Computed values

Cu2NiSn in P4/mmm (-4.5% uniaxial strain along [110], other dimensions held) was studied in HSE06, where its lowest optical phonon at the zone centre (negative if imaginary) equals 123.5 cm⁻¹.
Within SevenNet-0 (machine-learned potential), SrNi<sub>2</sub>Pb<sub>2</sub> in I4/mmm (remark: doubtful: it relaxed to a cell whose proportions differ from the given one's by over 8%) is found to have a lowest optical phonon at the zone centre (negative if imaginary) of -42.35 cm⁻¹.
W<sub>3</sub>BC<sub>3</sub> in Imm2 was studied in PET-OMat-S (machine-learned potential), where its lowest optical phonon at the zone centre (negative if imaginary) equals -257.4 cm⁻¹.
Sc<sub>4</sub>FeCo in P4/mmm was studied in GGA-PBEsol, where its lowest optical phonon at the zone centre (negative if imaginary) equals 66.39 cm⁻¹.